formula, symmetry, theory, result
Cr₂Ac₃LiO₉, No. 5, r²SCAN+U, minimum chromium–oxygen bond distance d_min 1.81 Å; minimum lithium–oxygen bond distance d_min 2.03 Å; minimum actinium–oxygen bond distance d_min 2.70 Å
Sr₆Sb₂PS, No. 14, r²SCAN+rVV10, minimum strontium–phosphorus bond distance d_min 2.92 Å; minimum strontium–sulfur bond distance d_min 2.94 Å; minimum strontium–antimony bond distance d_min 3.31 Å
Hf₂MgK₂Se₆, No. 12, r²SCAN+rVV10, minimum hafnium–selenium bond distance d_min 2.67 Å; minimum magnesium–selenium bond distance d_min 2.74 Å; minimum potassium–selenium bond distance d_min 3.24 Å
AlZn₃La₂, No. 69, r2SCAN, minimum zinc–aluminum bond distance d_min 2.59 Å; minimum lanthanum–zinc bond distance d_min 3.23 Å
GaRh₁₂B₆, No. 204, r2SCAN, B–B nearest-neighbor distance 1.82 Å; minimum rhodium–boron bond distance d_min 2.09 Å; minimum rhodium–gallium bond distance d_min 2.71 Å
NbV8W3, P3m1, r2SCAN, V–V nearest-neighbor distance 2.44 Å; minimum vanadium–tungsten bond distance d_min 2.85 Å; minimum niobium–vanadium bond distance d_min 2.90 Å
La₅CaN₆, No. 12, r2SCAN, minimum lanthanum–nitrogen bond distance d_min 2.51 Å; minimum calcium–nitrogen bond distance d_min 2.59 Å
Fe2V4O13, P21/c, r²SCAN+U, minimum vanadium–oxygen bond distance d_min 1.65 Å; minimum iron–oxygen bond distance d_min 1.96 Å
Ca₄SbBr₅, No. 12, r²SCAN+rVV10, minimum calcium–bromine bond distance d_min 2.90 Å; minimum calcium–antimony bond distance d_min 3.02 Å
InK₂Cs₃Cl₆, No. 12, r²SCAN+rVV10, minimum potassium–chlorine bond distance d_min 3.14 Å; minimum indium–chlorine bond distance d_min 3.19 Å; minimum cesium–chlorine bond distance d_min 3.41 Å
Sn₂AsTe, No. 166, r²SCAN+rVV10, minimum tin–arsenic bond distance d_min 2.89 Å; minimum tin–tellurium bond distance d_min 3.13 Å
Ni2MnAl, Fm-3m, r2SCAN, minimum nickel–aluminum bond distance d_min 2.50 Å; minimum nickel–manganese bond distance d_min 2.50 Å